DFT results

Compound & Space group & System & Method & Remark & Result \\
\hline
alpha-Al$_2$O$_3$ & No. 167 & $\mathrm{H_{i}}$–$\mathrm{Ca_{Al}}$, charge state +2, C1 symmetry & PBEsol at r²SCAN's lattice & - & length of the defect's H-O bond 1.012 Å; H···O distance from the defect H atom to the nearest acceptor it points toward 1.697 Å \\
A-type La$_2$O$_3$ & - & $\mathrm{H_{i}}$, defect charge +1, Cs point symmetry & HSE06 at r²SCAN's lattice & the structure may be metastable in r2SCAN & length of the defect's H-O bond 0.968 Å; H···O distance from the defect H atom to the nearest acceptor it points toward 2.001 Å \\
cubic In$_2$O$_3$ & - & $\mathrm{H_{i}}$–$\mathrm{F_{i}}$, charge state 0, C1 symmetry & PBEsol at r²SCAN's lattice & - & length of the defect's H-O bond 0.997 Å; H···O distance from the defect H atom to the nearest acceptor it points toward 1.881 Å; average distance between the defect F atom and 2 neighboring In atoms 2.148 Å \\
cubic Sc2O3 & Ia-3 & interstitial H, charge +1, C1 symmetry & r2SCAN & - & length of the defect's H-O bond 0.998 Å; H···O distance from the defect H atom to the nearest acceptor it points toward 1.691 Å; total spin magnetic moment 0 μB \\
monoclinic HfO$_2$ & No. 14 & $\mathrm{H_{i}}$–$\mathrm{Nb_{Hf}}$, charge state +1, C1 symmetry & HSE06 at r²SCAN's lattice & - & length of the defect's H-O bond 0.977 Å; H···O distance from the defect H atom to the nearest acceptor it points toward 1.916 Å \\
monoclinic ZrO2 & P21/c & Cl on O's site next to interstitial H, charge +2, at a 3-fold site of O, C1 symmetry & r2SCAN & - & length of the defect's H-O bond 0.974 Å; H···O distance from the defect H atom to the nearest acceptor it points toward 1.96 Å; total spin magnetic moment 0 μB \\